First-principles data

HSE06 hybrid DFT gives BaSrIrBiO6 in P1, no. 1 (remark: doubtful) a ΔH_mix relative to Ba2IrBiO6 (P-1) and Sr2IrBiO6 (P-1) of 9.216 meV per atom.